Simulation summary

CaSn3 [Pm-3m], r2SCAN structure
functional: r²SCAN
remark: the lattice has imaginary phonons at 295 K in one or more functionals
⟨v_F⟩: 10.5 ×10⁵ m/s

LuAu2 [I4/mmm], r2SCAN structure
functional: HSE
⟨v_F⟩: 9.70 ×10⁵ m/s